Q: What does GGA-PBEsol give for A15 V3Ir (Pm-3n)?
A: The electron-phonon resistivity at room temperature along the direction of highest conductivity is 24.19 μΩ cm, the maximum-to-minimum directional resistivity ratio is 1.00 and the ρ(300 K) for 8 nm × 8 nm wire is 37.2 μΩ cm.